compound	space group	method	result
rhombohedral TaSeS	R3m	r²SCAN+rVV10	E_form -1.1 eV atom⁻¹
monoclinic vanadium trifluoride oxide (VOF3)	P21/c	r²SCAN+rVV10	computed electronic band gap 3.2 eV